DFT results

formula, symmetry, case, method, result
ThOs2Si2 (100), I4/mmm, slab thickness = 8.4 Å, r2SCAN meta-GGA, work function 4.32 eV
NiSn (010), Pnma, slab thickness = 9.5 Å, DFT (PBEsol), density of states within about 0.2 eV of the Fermi level 0.526 states/eV per atom
CoNiGe2, Pmc21, "Fe_Co defect, doped with 12.5% iron, biaxially strained by +2% in the ordered crystal's own (100) plane", DFT (PBE), density of states within about 0.4 eV of the Fermi level 0.467 states/eV per atom; spin polarisation near the Fermi level -7.29 %; net spin moment of the cell 1.302 μB; largest spin moment on one atom 1.028 μB
laitakarite (Bi4Se3), R-3m, "V_Bi^0 defect (next to 3 Bi and 3 Se), 28-atom cell, Se-rich growth conditions", PBE+D3(BJ), formation energy 0.99 eV